Simulation summary

## rhombohedral NaAgClBr in R3m, No. 160
PBEsol results
average electron effective mass: 0.29 mₑ

## PdPtS4O10 in P-1
rVV10 results
remark: doubtful
hole effective mass mh* harmonically averaged over directions: 1.005 mₑ

## monoclinic Pb₇Bi₄Se₁₃ in C2/m, No. 12, -0.5% uniaxial strain along [100]
PBEsol results
average electron effective mass: 0.14 mₑ

## trigonal NaGe₂ in P3̄m1, No. 164, on the lattice of SrGe2
PBE results
remark: without LO-TO splitting
highest-frequency Γ mode without LO–TO splitting: 224 cm⁻¹